Crystal & Symmetry & Case & Functional & d$_{NN}$(P–Al) at q = 0 [Å] & Phosphorus displacement from the lattice site in the 0 charge state [Å] \\
\hline
Al8SbAs7 & F-43m & P on As's site, an ordered alloy, on the 24g site with 4 Al neighbours at a mean 2.47 Å & DFT-HSE06 & 2.39 & 0.00 \\